DFT results

Within DD-PBE0 on HSE06 geometries, the point defect O_i in bixbyite diindium trioxide in Ia-3, cubic (charge -1, spin 1/2, about C1 symmetry) (remark: this charge is never the stable one) is found to have a combined contribution of all indium atoms to the net spin magnetisation of -0.01 electrons and a combined contribution of all oxygen atoms to the net spin magnetisation of 1.01 electrons. The point defect V_In in indium monophosphide (charge -2, spin 1/2, about C3v symmetry) was studied in DFT-HSE06, where its combined contribution of all indium atoms to the net spin magnetisation equals 0.04 electrons and its combined contribution of all phosphorus atoms to the net spin magnetisation equals 0.96 electrons.